{"formula": "corundum-type Mg4Nb2O9", "case": "lithium at the magnesium position (Li_Mg), 4d site at (1/3, 2/3, 0.02)", "xc": "r2SCAN with HSE06 band edges", "remark": "further charges may be stable", "no. of unpaired electrons for defect charge 0": 1, "no. of unpaired electrons for defect charge -1": 0.00}
{"formula": "Heusler Ru2CrSn", "case": "(110)-oriented surface, top layer Ru2CrSn, then Ru2CrSn", "xc": "r2SCAN", "surface relaxation Δz of the outer Ru atoms (relative to the slab center, outward positive) [Å]": -0.13, "surface relaxation Δz of the outer Cr atoms (relative to the slab center, outward positive) [Å]": -0.10, "surface relaxation Δz of the outer Sn atoms (relative to the slab center, outward positive) [Å]": 0.25}